First-principles data

Task: estimate the rev-vdW-DF2 result for Al(C2H5) adsorbed on Al-terminated Al3Ti(110) precovered with 10.7 C per nm² (1.4 nm² cell) (remark: the surface itself rearranges; the layer has a lower arrangement that the search missed; may include a further rebuilding of the surface).
Answer: shortest bond from adsorbate Al to surface Al 2.59 Å, shortest bond from adsorbate Al to surface Ti 2.76 Å, Al-C bond length within the adsorbate 1.97 Å, longest C-H bond length within the adsorbate 1.11 Å and C-C bond length within the adsorbate 1.54 Å

Q: What does rev-vdW-DF2 give for the Al(Me-amd)Cl2 adsorbate on Al-terminated Ni2Al3(10-11) (Me-amd: N,N'-dimethylacetamidinate)?
A: The shortest bond from adsorbate Al to surface Al is 2.53 Å, the shortest bond from adsorbate N to surface Al is 2.01 Å, the shortest bond from adsorbate C to surface Al is 2.10 Å, the shortest bond from adsorbate Cl to surface Al is 2.38 Å, the Al-N bond length within the adsorbate is 2.00 Å and the longest C-N bond length within the adsorbate is 1.52 Å.